| compound | symmetry | system | method | formation enthalpy [eV] |
|---|---|---|---|---|
| PdCu3 | P4/mmm | neutral V_Pd center, -2% biaxial (001) strain, 32-atom supercell, Pd-rich conditions | SevenNet-0 (machine-learned potential) | 1.17 |
| CuAu-ordered GaP0.5As0.5 | - | neutral V_Ga center, 32-atom supercell, elemental reference states | PBEsol | 3.76 |
| LaLuRh6B4 | P6/mmm | neutral Rh vacancy, 36-atom cell, from the pure elements | PBE | 2.72 |
| ordered Sc0.5In0.5N | P4/mmm | neutral V_N center (next to 4 In and 2 Sc), 32-atom supercell, elemental reference states | SevenNet-l3i5+D3(BJ) (machine-learned potential) | 1.60 |